Task: estimate the DFT (r2SCAN) result for Bi3NbO7 (space group C2221) (+2.4% biaxial strain in the (010) plane).
Answer: E_strain 10.74 meV per atom and avg. in-plane stress (+ = tension) 4.926 GPa

Q: What does PET-OMat-S (machine-learned potential) give for MgB4 (space group Pnma) (biaxially strained by +3.6% in the (001) plane, cell otherwise fixed)?
A: The E_strain is 24.73 meV per atom and the avg. in-plane stress (+ = tension) is 11.62 GPa.

Task: estimate the DFT (r2SCAN) result for Ag3Au3In2 (space group C2) ((001) in-plane biaxial strain of +3%) (remark: doubtful).
Answer: E_strain 7.174 meV per atom

Q: What does MACE-MPA-0 (machine-learned potential) give for fcc Fe (space group Fm-3m) (-1.5% uniaxial strain parallel to [110])?
A: The E_strain is 1.287 meV per atom and the σ (uniaxial, tension positive) is -2.882 GPa.

Q: What does DFT (PBEsol) give for rock-salt YN (space group Fm-3m) (+1% uniaxial strain parallel to [001])?
A: The E_strain is 1.341 meV per atom and the σ (uniaxial, tension positive) is 2.991 GPa.

Q: What does PET-MAD-S 1.6+D3(BJ) (machine-learned potential) give for Li3VO4 (space group P2/c) (-3% uniaxial strain along [010])?
A: The E_strain is 4.218 meV per atom and the σ (uniaxial, tension positive) is -5.792 GPa.

Task: estimate the DFT (PBEsol) result for Pb3MgS4 (space group P4/mmm) ((001) in-plane biaxial strain of +3%).
Answer: E_strain 18.88 meV per atom and avg. in-plane stress (+ = tension) 3.896 GPa

Q: What does SevenNet-l3i5 (machine-learned potential) give for PtNi7 (space group P-6m2) (-1.2% biaxial strain in the (0001) plane)?
A: The E_strain is 3.865 meV per atom and the avg. in-plane stress (+ = tension) is -4.681 GPa.

Task: estimate the PET-MAD-S 1.6 (machine-learned potential) result for a free-standing 2D crystal of MoReS4 (isotropic in-plane strain of +1.5%).
Answer: E_strain 5.734 meV per atom and mean in-plane 2D stress (positive = tensile) 2.091 N/m

Task: estimate the DFT (PBEsol) result for Ga4Al4Sb5As3 (space group P3m1) (biaxially strained by -2.25% in the (11-20) plane, cell otherwise fixed).
Answer: E_strain 12.68 meV per atom and avg. in-plane stress (+ = tension) -3.489 GPa

Q: What does PET-OMat-S (machine-learned potential) give for Pd8Sn3Pb (space group Pm) (-2% uniaxial strain parallel to [100])?
A: The E_strain is 1.343 meV per atom and the σ (uniaxial, tension positive) is -1.305 GPa.

Q: What does PET-MAD-S 1.6 (machine-learned potential) give for Ti4Ru6Bi2SbAs (space group Cm) ((001) in-plane biaxial strain of -2%)?
A: The E_strain is 12.93 meV per atom and the avg. in-plane stress (+ = tension) is -6.245 GPa.

Task: estimate the PET-OMAD-S+D3(BJ) (machine-learned potential) result for AuS2Cl (space group C2221) (-0.5% uniaxial strain parallel to [100]) (remark: doubtful: it relaxed to a cell whose proportions differ from the given one's by over 8%).
Answer: E_strain 0.197 meV per atom and σ (uniaxial, tension positive) -0.565 GPa

Task: estimate the r2SCAN+D3(BJ) result for BiN2F5 (space group Immm) ((100) in-plane biaxial strain of -1.5%).
Answer: E_strain 1.769 meV per atom and avg. in-plane stress (+ = tension) -0.355 GPa

Task: estimate the PET-MAD-S 1.6 (machine-learned potential) result for Nb10Pb7 (space group P-31m) (biaxially strained by -2.4% in the (0001) plane, cell otherwise fixed).
Answer: E_strain 22.88 meV per atom and avg. in-plane stress (+ = tension) -7.604 GPa

Task: estimate the PET-OMAD-S (machine-learned potential) result for SrNiSO6 (space group P312) ((0001) in-plane biaxial strain of +0.5%).
Answer: E_strain 0.560 meV per atom and avg. in-plane stress (+ = tension) 1.576 GPa

Q: What does r2SCAN+D3(BJ) give for SnGeBi4Te8 (space group Cm) (+1.5% uniaxial strain parallel to [010])?
A: The E_strain is 1.133 meV per atom and the σ (uniaxial, tension positive) is 0.738 GPa.

Q: What does PET-MAD-S 1.6+D3(BJ) (machine-learned potential) give for Sn6GeSi5 (space group P3m1) ((11-20) in-plane biaxial strain of -0.75%)?
A: The E_strain is 1.081 meV per atom and the avg. in-plane stress (+ = tension) is -0.848 GPa.

Task: estimate the DFT (r2SCAN) result for Pt4CuZn3 (space group I4/mmm) (biaxially strained by +3% in the (110) plane, cell otherwise fixed) (remark: doubtful).
Answer: E_strain 32.40 meV per atom

Task: estimate the EAM (force field) result for Zr3Co2Cu (space group P4/mmm) (biaxially strained by +1% in the (001) plane, cell otherwise fixed).
Answer: E_strain 2.686 meV per atom and avg. in-plane stress (+ = tension) 2.480 GPa

Q: What does MACE-MPA-0 (machine-learned potential) give for IrB (space group Cmcm) (+3% biaxial strain in the (010) plane)?
A: The E_strain is 26.99 meV per atom and the avg. in-plane stress (+ = tension) is 12.60 GPa.

Q: What does DFT (PBEsol) give for Sr2Pt4AgSb3 (space group P-4m2) (-3% uniaxial strain along [001])?
A: The E_strain is 3.313 meV per atom and the σ (uniaxial, tension positive) is -1.738 GPa.

Task: estimate the DFT (PBEsol) result for La3YLu2O9 (space group P3m1) ((10-10) in-plane biaxial strain of -1%).
Answer: E_strain 0.957 meV per atom and avg. in-plane stress (+ = tension) -0.955 GPa

Task: estimate the DFT (LDA) result for SrSiO3 (space group Pm-3m) (-1.5% biaxial strain in the (001) plane).
Answer: E_strain 5.674 meV per atom and avg. in-plane stress (+ = tension) -6.463 GPa